Crystal  Symmetry  Case  Functional  Remark  Surface energy per unit area [J/m^2]
NbCoCuIn  #216  (331) face  r²SCAN  -  1.87
ScB₄  #127  (221) face  r²SCAN  -  1.67
YTiNb₂S₆  #182  (0001) face  r²SCAN  -  1.07
Li3Ag2Sc3In2O10  P-3m1  (0001) surface  r²SCAN  -  0.78
LaNb3O9  C2/m  (11-1) surface  r²SCAN  -  0.99
Al₃VO₆  #2  (001) face  r2SCAN+U  -  1.69
LiSr₂CuAs₂  #59  (001) face  r2SCAN+rVV10  -  0.70
BaSn₂Bi  #123  (111) face  r2SCAN+rVV10  -  0.30
PtCd  P4/mmm  (101) surface  r²SCAN  -  1.18
Nb₃WB₄  #38  (104) face  r²SCAN  -  3.41
Ag7MnO12  F-43m  (111) surface, no spin  r²SCAN  -  0.56
Ba₂SrLaRu₂Nb₂O₁₂  #134  (100) face  r²SCAN  -  1.31
Zr₄CuAl₇  #166  (011̄2) face  r²SCAN  -  1.79
Sr₂NiO₃  #131  (001) face, without spin polarization  r²SCAN  -  0.69
NaNi2AlO6  C2/m  (001) surface, no spin  r²SCAN  may be polar  1.08
Mg₃CdV₄F₁₆  #71  (110) face  r2SCAN+U  -  0.83
Ba2IrO4  C2  (111) surface  r²SCAN  may be polar  0.70
BaW₆O₁₂  #148  (101̄1) face  r²SCAN  -  0.81
LaTiN₂  #129  (101) face  PBEsol  -  1.30
NaCl-type SrTe  -  (100) face  r²SCAN  -  0.33
TbIrP  #109  (112) face  r²SCAN  -  1.31
AgSc₃₁Se₃₂S₁₆  #12  (010) face  r²SCAN  -  0.48
BaCeGd11Cu3O24  P1  (10-1) surface  r²SCAN  may be polar  0.99
Yb₃SiO  #62  (120) face  r2SCAN+rVV10  -  1.22
HgBe₃Te₄  #215  (210) face  r2SCAN+rVV10  -  0.53
CaScO2  R-3m  (0001) surface  r²SCAN  -  0.93
CuNiSc₄S₈  #216  (311) face  r²SCAN  -  0.70
NiHfO₃  #148  (101̄4) face  r2SCAN+U  -  1.14
Ta₃WNi₂  #42  (111) face, without spin polarization  r²SCAN  -  3.06
HfPd₃  #194  (101̄0) face  r²SCAN  -  1.76
Nd₄O₅Se  #164  (011̄2) face  r²SCAN  -  0.76
Ba₅Ge₄S₃  #11  (100) face  r²SCAN  -  0.38